Task: estimate the r²SCAN result for Ni₆Zn₅Ge in No. 71.
Answer: formation energy -0.3 eV per atom

Task: estimate the r²SCAN result for KTaSiS₅ in No. 2.
Answer: formation energy -1.1 eV per atom

Q: What does r2SCAN+rVV10 give for Tl₂MnZr₂S₆ in No. 12?
A: The formation energy is -1.3 eV per atom.

Q: What does r²SCAN give for V₂CoPt₆ in No. 69?
A: The formation energy is -0.5 eV per atom.